Simulation summary

Crystal	Space group	System	Functional	ΔE_f [eV/atom]
NeV8N8	P-6m2	no spin	r²SCAN	-0.72